Simulation summary

beta-gallium(III) oxide, complex of an O-site vacancy and a S substitutional on O, on O bonded to 3 Ga at 1.91 Å on average and O bonded to 4 Ga at 2.01 Å on average, magnetization 1 μB per cell at charge +3 and 0 μB per cell at charge +2 by DFT-r2SCAN (remark: one charge is never the lowest (negative U); the same atoms are lower as another defect; the pair isn't bound at some charges; one charge would lose its carrier to a band; from an extrapolated curve; such barriers missed their lab check, and real ones can be far lower) -> classical e⁻ capture barrier (CCD curve crossing, q$_{initial}$ = +3) 0.73 eV, activation barrier for capture of an electron at charge +3, Marcus model 1.28 eV
anatase titanium dioxide, Cu substitutional on Ti, total magnetic moment 2 μB for q = -1 and 1 μB for q = -2 by DFT-HSE06 (remark: the carrier changes its orbital on the way; the host also self-traps holes; such barriers missed their lab check, and real ones can be far lower) -> ΔE$_b$ for hole capture, q = -2 (classical, from potential energy curves along the configuration coordinate) 0.08 eV, Marcus barrier for hole capture in charge state -2 0.09 eV
silicon, complex of a substitutional Ga atom and a substitutional B atom, total magnetic moment 0 μB for q = 0 and 1 μB for q = -1 by DFT-HSE06 (remark: the spin is unsure; from an extrapolated curve; such barriers missed their lab check, and real ones can be far lower) -> ΔE$_b$ for hole capture, q = -1 (classical, from potential energy curves along the configuration coordinate) 0.00 eV
wurtzite GaN (P63mc), Zn on Ga's site next to a vacancy of Ga, net spin 2 μB at charge -2 and 1 μB at charge -3, in a metastable form at charge -3 by DD-r2SCAN (remark: the pair isn't bound at some charges; such barriers missed their lab check, and real ones can be far lower) -> classical e⁻ capture barrier (CCD curve crossing, q$_{initial}$ = -2) 0.09 eV, activation barrier for capture of an electron at charge -2, Marcus model 0.11 eV, Marcus barrier for hole capture in charge state -3 1.38 eV